a-InGaZnO4 model prepared by cooling at 270 K/ps, O atom (bonded to 1 In and 3 Zn at 1.94 to 2.13 Å), pristine, quenched model 1; LAK on r2SCAN geometries (remark: such values missed their lab check; a learned potential made the glass); ¹⁷O quadrupolar coupling constant C_Q: -2.07 MHz